ZnRh4Ge2 (P4/mmm, #123), Cd_{Zn}, 1 in every 4 substituted / r2SCAN+rVV10 / density of states within about 0.4 eV of the Fermi level 0.348 states/eV per atom
Mg3AuAg2 (P-3m1), neutral Mg vacancy (next to 7 Ag and 1 Au), 36-atom cell / MS-B86bl / density of states within about 0.4 eV of the Fermi level 0.276 states/eV per atom
Al5RuSc (P4/mmm, #123) / r2SCAN / density of states within about 0.4 eV of the Fermi level 0.354 states/eV per atom
TiS (P6_3/mmc, #194), Co_{Ti}, 1 in every 18 substituted / PBEsol / density of states within about 0.4 eV of the Fermi level 0.634 states/eV per atom / spin polarisation near the Fermi level -4.55 % / net spin moment of the cell 1.163 μB / largest spin moment on one atom 1.080 μB
Mg6CrNiO8 (P4/mmm), neutral O vacancy (next to 4 Mg and 2 Ni), 32-atom cell / r2SCAN / density of states within about 0.4 eV of the Fermi level 0.080 states/eV per atom / spin polarisation near the Fermi level 12.69 % / net spin moment of the cell 10.05 μB / largest spin moment on one atom 3.046 μB
NbCuAl2 (P4/mmm), Pd substituting for Cu, 1 in 8 / HSE06 / density of states within about 0.4 eV of the Fermi level 0.231 states/eV per atom
Pt7Rh4Ru (P-3m1, #164), Cu_{Pt} (site 1 of 4), Cu doping level: 14.3% / vdW-DF3-opt1 / density of states within about 0.4 eV of the Fermi level 1.459 states/eV per atom
AlGa4Y (Pmma, #51) / r2SCAN / density of states within about 0.4 eV of the Fermi level 0.342 states/eV per atom
Ti5VGa6 (Immm) / r2SCAN / density of states within about 0.4 eV of the Fermi level 0.605 states/eV per atom
Si6GeSn5 (Cm, #8) / HSE06 / density of states within about 0.4 eV of the Fermi level 0.062 states/eV per atom
V2TaSi6 (C222, #21), Vac_{V}[0], supercell of 36 atoms / PBEsol / density of states within about 0.4 eV of the Fermi level 0.385 states/eV per atom
CuZr2Hf (P4/mmm, #123), Zr_{i}[0], supercell of 32 atoms / r2SCAN / density of states within about 0.4 eV of the Fermi level 0.942 states/eV per atom
NiCeSb2 (P4/nmm, #129) / HSE06 / density of states within about 0.4 eV of the Fermi level 0.714 states/eV per atom
Al12Mo (Im-3, #204), Al_{i}[0], supercell of 52 atoms / PBEsol (remark: doubtful) / density of states within about 0.4 eV of the Fermi level 0.320 states/eV per atom
Sn2AuPd8 (P-1, #2) / r2SCAN / density of states within about 0.4 eV of the Fermi level 0.435 states/eV per atom
SnCu2Zr (P6_3/mmc, #194) / HSE06 / density of states within about 0.4 eV of the Fermi level 0.192 states/eV per atom
InTiHf3 (Cmcm, #63), Ta_{Hf} (site 2 of 3), Ta doping level: 16.7% / r2SCAN+rVV10 / density of states within about 0.4 eV of the Fermi level 0.885 states/eV per atom
TaHf2SSe5, S_{Se}[0] (site 2 of 5) in a sheet, supercell of 27 atoms / r2SCAN+D3(BJ)+SOC (remark: doubtful) / density of states within about 0.4 eV of the Fermi level 0.370 states/eV per atom
MgY2Sc (P4mm), neutral Mg interstitial, 32-atom cell / r2SCAN / density of states within about 0.4 eV of the Fermi level 1.232 states/eV per atom
Al5BN3As3 (P3m1, #156), C_{N} (site 1 of 3), 1 in every 12 substituted / LDA / density of states within about 0.4 eV of the Fermi level 0.086 states/eV per atom
Ag5In (P-62m), Ga substituting for In, 1 in 6 / PBEsol / density of states within about 0.4 eV of the Fermi level 0.276 states/eV per atom
Ni6Ga8Al (R-3), Zn substituting for Ga (6-fold site), 1 in 16 / PBEsol / density of states within about 0.4 eV of the Fermi level 0.294 states/eV per atom
Ta3WCu4Al4 (Cm) / HSE06 / density of states within about 0.4 eV of the Fermi level 0.278 states/eV per atom
MoTa2HfC4 (I-4m2, #119) / r2SCAN+SOC / density of states within about 0.4 eV of the Fermi level 0.371 states/eV per atom